r2SCAN+rVV10 predicts that TlAgBi₂SnSe₂S₃ in R3m, No. 160 has a ΔE_f of -0.4 eV per atom.
r²SCAN predicts that O3-NaTiO₂ in R3̄m, No. 166 has a ρ_calc of 4.02 g/cm^3, an energy relative to the most stable decomposition products of -4 meV per atom, a cohesive energy of the solid of 5.56 eV per atom and a N(E_F) of 0.29 per eV per atom.
r²SCAN predicts that Tl₂GeTe₃ in Pnma, No. 62 has a mean atomic volume of 34 A^3/atom.
r²SCAN predicts that CaTi2O4 in Cmcm has an absolute reflectance anisotropy between polarizations at 633 nm of 23 points, an avg. imaginary dielectric constant from band-to-band transitions (800–2500 nm) of 8.2, a mean absorption cross section per unit volume of a small sphere in water at wavelengths from 700 to 1350 nm of 16.2 μm² per μm³ and a mean absorption cross section per unit volume of a small sphere in water at wavelengths from 400 to 700 nm of 24.2 μm² per μm³.
GGA-PBEsol predicts that Sc₄ZrP₅ in P6₃/mmc, No. 194 has a total magnetic moment per atom of 0.0 μB/atom.
r2SCAN+rVV10 gives LiBe₅NOF₁₂ in P1, No. 1 a shear modulus μ of 15 GPa and a Young's modulus of elasticity of 38 GPa.
r2SCAN+rVV10 gives Mg₂ZnAs₂ (010) in Fdd2, No. 43 a surface energy of 0.6 J/m^2.
r2SCAN's bands fitted to HSE06's (with spin-orbit coupling) predicts that CuAgP₄ in P1̄, No. 2 (temperature: 600, bands: hse06, carriers: holes, doping: 19) has a HSE06 band gap of the underlying bands, including spin–orbit coupling of 1.21 eV.
r²SCAN gives β-CaSiO₃ in P1̄, No. 2 an energy released on reaction with ice of 0.02 eV per molecule and a first-step gravimetric water uptake from ice, relative to the starting solid of 5.2 %.
LDA predicts that Pd2Be3B in R-3m has a ΔE_f of -0.3 eV per atom.
r²SCAN gives fcc ScH₂ a calculated E_gap of 0.0 eV.
r2SCAN+rVV10, without spin-orbit coupling gives TlSn₂Br₅ in I4/mcm, No. 140 an electron band mass of 0.46 m_0.
Meep, on r2SCAN predicts that Sc₄Ru₅In in R3̄m, No. 166 has an extinction ratio of the wire grid at 365 nm of 38.1 dB and a TM transmittance of the wire-grid polarizer at 365 nm of 63 %.
r2SCAN+rVV10 gives La₃Ag (221) in Pm3̄m, No. 221 a WF of 2.9 eV.
Boltzmann equation in r2SCAN+U predicts that Cr₂TiV₂O₁₀ in Pc, No. 7 has a relative contribution of phonon coherences to the lattice thermal conductivity at 300 K (BTE, r2SCAN+U) of 10.34 % and a mean phonon Γ/ω at 300 K (r2SCAN+U BTE) of 1.90 %.
vdW-DF3-opt2 predicts that KIn₂As₂ in R3̄m, No. 166 has a ρ_calc of 4.64 g/cm^3, an energy relative to the most stable decomposition products of 44 meV per atom and a N(E_F) of 0.28 per eV per atom.
r²SCAN gives YAlGe (101̄4) in P6₃/mmc, No. 194 a surface energy of 0.8 J/m^2.
r²SCAN predicts that Ni₁₁O₁₂ in P3̄m1, No. 164 has a maximum atomic magnetic moment μ_max of 1.59 μ_B, a magnetization of 0.00 T, an absolute spin polarisation at the Fermi level of 0.00 % and an energy by which FM order is favored over the best competing order of -98 meV per magnetic atom.
r²SCAN gives anti-ThCr2Si2-type La₂BiO₂ (101) a WF of 3.6 eV.
r²SCAN gives TlLa₂VMo₂O₁₂ in P1̄, No. 2 a lattice thermal conductivity along the most conductive direction at 300 K (r2SCAN) of 0.93 W m-1 K-1.
r²SCAN gives Ba₆SrZr(BO₃)₆ in R3̄, No. 148 a ΔE_f of -3.1 eV per atom.
r²SCAN gives PbBi4Ta2O11Te in Pmc21 a shear modulus μ of 47 GPa and a Young's modulus of elasticity of 114 GPa.
r²SCAN predicts that MnAlAsSe in Pmm2, No. 25 has a total magnetic moment per atom of 0.0 μB/atom.
HSE06, with r2SCAN's spin-orbit correction gives rocksalt YN in Fm3̄m, No. 225 a calculated bandgap of the photodiode absorber of 1.06 eV.